Computed values

Formula, Space group, Theory, Remark, "E_mix (ref. Sr₂LaFe₃O₉ and Sr₂LaRu₃O₉, both P3̄m1) [meV/atom]"
Sr₂LaFeRu₂O₉, P3̄m1, HSE06, doubtful: the cell and its end members may not have kept one structure, -68.62